First-principles data

Formula; Space group; System; Theory; Remark; Result
h-BN; -; C-on-N substitution; r²SCAN+rVV10 with HSE06 band edges; "such peaks were too low in GaN; this method missed its lab check on levels"; emission maximum assuming radiative electron capture by a center of charge 0 2.61 eV
zinc-blende SiC; -; W-on-Si substitution; r²SCAN with HSE06 band edges; such peaks were too low in GaN; luminescence band maximum for radiative capture of a hole by the defect with charge +1 1.02 eV
rhombohedral Pb2ZrTiO6; R3m; As-on-Zr substitution; r²SCAN with HSE06 band edges; "such peaks were too low in GaN; this method missed its lab check on levels"; emission maximum assuming radiative electron capture by a center of charge 0 0.96 eV
ferroelectric orthorhombic HfO2; -; Ba-on-Hf substitution; r²SCAN with HSE06 band edges + a polaron self-interaction correction; "a charge may not be stable; such peaks were too low in GaN"; emission maximum assuming radiative electron capture by a center of charge -1 3.16 eV
wurtzite CdS; -; Cr-on-Cd substitution; r²SCAN+rVV10 with HSE06 band edges; "such peaks were too low in GaN; this method missed its lab check on levels"; luminescence band maximum for radiative capture of a hole by the defect with charge 0 0.83 eV
cubic ZnTe; F-43m; Sb-on-Zn substitution; r²SCAN+rVV10 with HSE06 band edges; such peaks were too low in GaN; luminescence band maximum for radiative capture of a hole by the defect with charge 0 0.89 eV
β-Si3N4; P63/m; P-on-N substitution, on the 6h site with 3 Si neighbours at a mean 1.74 Å; r²SCAN with HSE06 band edges; such peaks were too low in GaN; emission maximum assuming radiative electron capture by a center of charge +1 3.56 eV
GaAl7N8; Cm; Pt on Al's site, an ordered alloy, on the 2a site with 4 N neighbours at a mean 1.90 Å; r²SCAN with HSE06 band edges; such peaks were too low in GaN; luminescence band maximum for radiative capture of a hole by the defect with charge -1 2.14 eV
anatase TiO2; I41/amd; Au in an interstitial position; r²SCAN with HSE06 band edges; "a lower state may be missing; such peaks were too low in GaN"; luminescence band maximum for radiative capture of a hole by the defect with charge +1 1.18 eV
2H-AlN; -; Sn-on-Al substitution; r²SCAN with HSE06 band edges; "such peaks were too low in GaN; this method missed its lab check on levels"; luminescence band maximum for radiative capture of a hole by the defect with charge -1 3.32 eV
2H-MoS2; -; Zn-on-Mo substitution; r²SCAN+rVV10 with HSE06 band edges; such peaks were too low in GaN; luminescence band maximum for radiative capture of a hole by the defect with charge -2 1.02 eV
ferroelectric LiTaO3; -; Sn-on-Li substitution; r²SCAN with HSE06 band edges; such peaks were too low in GaN; luminescence band maximum for radiative capture of a hole by the defect with charge +1 2.38 eV